DFT results

AuBe5-type HfNi₅, (100) face / DFT (r2SCAN) / work function: 4.73 eV
Ba5B4TeO14 (space group P4/mnc) / diffusion Monte Carlo on cohesion (with LDA's fixed nodes) / cohesive energy by diffusion Monte Carlo: 5.79 eV per atom
Ag₂Mn₃(P₂O₇)₂ (space group No. 2) / r2SCAN+U / formation energy: -2.19 eV per atom
Ag₂MgSiSe₃S (space group No. 8) / DFT (r2SCAN) / mass that the first step gives off as Se: 14.7 %
alpha-arsenic tritelluride (space group No. 12) / G0W0@r2SCAN (with r2SCAN's spin-orbit coupling added) / theoretical least direct gap by G0W0 with spin-orbit coupling: 0.69 eV / theoretical excess of the least direct gap over the band gap by G0W0 with spin-orbit coupling: 0.08 eV
Zn₅TeSe₄ (space group No. 82), (100) face / r2SCAN+rVV10 / surface energy: 0.65 J/m²
ZnBe₂Te₃ (space group No. 9) / hybrid DFT (HSE06) / theoretical band gap: 2.74 eV
BiGeTe₃ (space group No. 148) / r2SCAN+rVV10 / volume: 33.9 Å³ per atom